Crystal	Space group	Functional	Remark	Enthalpy of mixing ΔH$_{mix}$ from the Pm$\bar{3}$m end members Mn$_{3}$CuN and Mn$_{3}$CuC [meV atom⁻¹]
Mn$_{9}$Cu$_{3}$CN$_{2}$	P$\bar{3}$m1, #164	PBE	doubtful: it includes the strain energy of another functional's geometry	-5.170